DFT results

diffusion of the interstitial F along the (112)[1-10] symmetric tilt grain boundary in C11b WSi2 by GGA-PBEsol (remark: not checked against measurements) → E_segr vs the same defect in bulk WSi2 (<0 = bound) -3.40 eV
diffusion of the interstitial O along the coincidence interface of tetragonal WSi2(110) with Ti-terminated TiN(111), 4:9 surface unit cells, twist angle 0.2°, in-plane strain in TiN of 1.2% and 0.4% by GGA-PBEsol (remark: the same calculation in r2SCAN missed its lab check; an idealized interface) → E_segr vs the same defect in bulk WSi2 (<0 = bound) -3.73 eV